First-principles data

When Ca₂Ni₅Zn₅ (space group #47) is calculated with r2SCAN, the wavelength (dip in reflectance) is 450 nm and the reflectance (dip in reflectance) is 46 %.
We ran r2SCAN on La₂PtSi (space group #38) and found that its wavelength (dip in reflectance) is 410 nm and its reflectance (dip in reflectance) is 38 %.